First-principles data

fluoborite (Mg3BO3F3) was studied in HSE06 hybrid DFT, where its lattice thermal conductivity (LTC) along the highest-LTC direction, HSE06-BTE, 300 K equals 18.68 W/(m·K).

Within HSE06 hybrid DFT, Hf2O(AsO4)2 [C2/m] is found to have a lattice thermal conductivity (LTC) along the highest-LTC direction, HSE06-BTE, 300 K of 7.33 W/(m·K).

Within HSE06 hybrid DFT, YTlSe4 [P4/nbm, no. 125] is found to have a lattice thermal conductivity (LTC) along the highest-LTC direction, HSE06-BTE, 300 K of 1.41 W/(m·K).

GaCdSbTe [R3m, no. 160] was studied in HSE06 hybrid DFT, where its lattice thermal conductivity (LTC) along the highest-LTC direction, HSE06-BTE, 300 K equals 8.85 W/(m·K).

Within HSE06 hybrid DFT, Mg2ZnBN3 [P63/mmc] is found to have a lattice thermal conductivity (LTC) along the highest-LTC direction, HSE06-BTE, 300 K of 40.26 W/(m·K).

Within HSE06 hybrid DFT, chalcopyrite AgGaSe2 [I-42d] (temperature: 300) is found to have a lattice thermal conductivity (LTC) along the highest-LTC direction, HSE06-BTE, 300 K of 1.24 W/(m·K), an isotropic average of κl at 300 K in the absence of isotopic disorder (HSE06 Boltzmann transport calculation) of 1.22 W/(m·K), a fractional four-phonon scattering rate Γ4/Γ_tot of heat-carrying phonons at 300 K from the HSE06 Boltzmann transport equation (BTE) of 26.0 %, a phonon mean-free-path at a normalised accumulated thermal conductivity of 0.5 at 300 K (Peierls–Boltzmann equation, HSE06) of 31.7 nm, a phonon thermal conductivity along a at 300 K from the BTE with HSE06 force constants of 1.24 W/(m·K) and a κ_lat along the b axis at 300 K from the phonon Boltzmann equation in HSE06 of 1.24 W/(m·K). Experimentally, it has a thermal conductivity of 1.1 W/(m K) (single crystal, in the basal plane).

t-VLaO4 was studied in HSE06 hybrid DFT, where its lattice thermal conductivity (LTC) along the highest-LTC direction, HSE06-BTE, 300 K equals 10.04 W/(m·K).

Within HSE06 hybrid DFT, Y2O4 [C2/m, no. 12] (temperature: 300) is found to have a lattice thermal conductivity (LTC) along the highest-LTC direction, HSE06-BTE, 300 K of 17.86 W/(m·K), an isotropic average of κl at 300 K in the absence of isotopic disorder (HSE06 Boltzmann transport calculation) of 16.95 W/(m·K), a fractional four-phonon scattering rate Γ4/Γ_tot of heat-carrying phonons at 300 K from the HSE06 Boltzmann transport equation (BTE) of 3.3 %, a phonon mean-free-path at a normalised accumulated thermal conductivity of 0.5 at 300 K (Peierls–Boltzmann equation, HSE06) of 43.4 nm, a phonon thermal conductivity along a at 300 K from the BTE with HSE06 force constants of 17.56 W/(m·K) and a κ_lat along the b axis at 300 K from the phonon Boltzmann equation in HSE06 of 17.84 W/(m·K).

Sn2Ba3 [P4/mbm, no. 127] (temperature: 300) was studied in HSE06 hybrid DFT (remark: without scattering by electrons; metallic, and in good metals electrons carry most of the heat; the lattice part leaves out scattering by electrons, so may be too high), where its lattice thermal conductivity (LTC) along the highest-LTC direction, HSE06-BTE, 300 K equals 0.84 W/(m·K), its isotropic average of κl at 300 K in the absence of isotopic disorder (HSE06 Boltzmann transport calculation) equals 0.81 W/(m·K), its phonon thermal conductivity along a at 300 K from the BTE with HSE06 force constants equals 0.79 W/(m·K), its κ_lat along the b axis at 300 K from the phonon Boltzmann equation in HSE06 equals 0.79 W/(m·K) and its BTE-predicted c-direction phonon thermal conductivity κph at 300 K in HSE06 equals 0.84 W/(m·K).

BeY2O4 [Pnma, no. 62] was studied in HSE06 hybrid DFT, where its lattice thermal conductivity (LTC) along the highest-LTC direction, HSE06-BTE, 300 K equals 5.24 W/(m·K).

Within HSE06 hybrid DFT, alpha-B6O (temperature: 300, grain: 1) is found to have a lattice thermal conductivity (LTC) along the highest-LTC direction, HSE06-BTE, 300 K of 296.56 W/(m·K), an isotropic average of κl at 300 K in the absence of isotopic disorder (HSE06 Boltzmann transport calculation) of 312.06 W/(m·K), a fractional four-phonon scattering rate Γ4/Γ_tot of heat-carrying phonons at 300 K from the HSE06 Boltzmann transport equation (BTE) of 0.9 %, a phonon mean-free-path at a normalised accumulated thermal conductivity of 0.5 at 300 K (Peierls–Boltzmann equation, HSE06) of 834.7 nm, a phonon thermal conductivity along a at 300 K from the BTE with HSE06 force constants of 296.56 W/(m·K) and a κ_lat along the b axis at 300 K from the phonon Boltzmann equation in HSE06 of 296.56 W/(m·K).

ordered Mg0.75Zn0.25S [Pmn21, no. 31] (temperature: 300) was studied in HSE06 hybrid DFT, where its lattice thermal conductivity (LTC) along the highest-LTC direction, HSE06-BTE, 300 K equals 14.43 W/(m·K), its isotropic average of κl at 300 K in the absence of isotopic disorder (HSE06 Boltzmann transport calculation) equals 14.47 W/(m·K), its fractional four-phonon scattering rate Γ4/Γ_tot of heat-carrying phonons at 300 K from the HSE06 Boltzmann transport equation (BTE) equals 9.1 %, its phonon mean-free-path at a normalised accumulated thermal conductivity of 0.5 at 300 K (Peierls–Boltzmann equation, HSE06) equals 96.8 nm, its phonon thermal conductivity along a at 300 K from the BTE with HSE06 force constants equals 14.16 W/(m·K) and its κ_lat along the b axis at 300 K from the phonon Boltzmann equation in HSE06 equals 12.83 W/(m·K).

RuCa3NaO6 [R-3c, no. 167] (temperature: 300) was studied in HSE06 hybrid DFT (remark: without scattering by spins), where its lattice thermal conductivity (LTC) along the highest-LTC direction, HSE06-BTE, 300 K equals 4.99 W/(m·K), its isotropic average of κl at 300 K in the absence of isotopic disorder (HSE06 Boltzmann transport calculation) equals 4.35 W/(m·K), its phonon thermal conductivity along a at 300 K from the BTE with HSE06 force constants equals 4.00 W/(m·K), its κ_lat along the b axis at 300 K from the phonon Boltzmann equation in HSE06 equals 4.00 W/(m·K) and its BTE-predicted c-direction phonon thermal conductivity κph at 300 K in HSE06 equals 4.99 W/(m·K).

Sr4SeS3 [C2/m] was studied in HSE06 hybrid DFT, where its lattice thermal conductivity (LTC) along the highest-LTC direction, HSE06-BTE, 300 K equals 6.35 W/(m·K).

NiFe2O4 [P4122] (temperature: 300) was studied in HSE06 hybrid DFT (remark: without scattering by spins), where its lattice thermal conductivity (LTC) along the highest-LTC direction, HSE06-BTE, 300 K equals 26.28 W/(m·K), its isotropic average of κl at 300 K in the absence of isotopic disorder (HSE06 Boltzmann transport calculation) equals 25.31 W/(m·K), its phonon thermal conductivity along a at 300 K from the BTE with HSE06 force constants equals 24.53 W/(m·K), its κ_lat along the b axis at 300 K from the phonon Boltzmann equation in HSE06 equals 24.53 W/(m·K) and its BTE-predicted c-direction phonon thermal conductivity κph at 300 K in HSE06 equals 26.28 W/(m·K). In experiments on NiFe2O4 (inverse spinel, Fd-3m), the thermal conductivity is 3.8 W/(m K) (298 K, approximate value).

Within HSE06 hybrid DFT, HfCa2O4 [Pbam, no. 55] is found to have a lattice thermal conductivity (LTC) along the highest-LTC direction, HSE06-BTE, 300 K of 13.97 W/(m·K).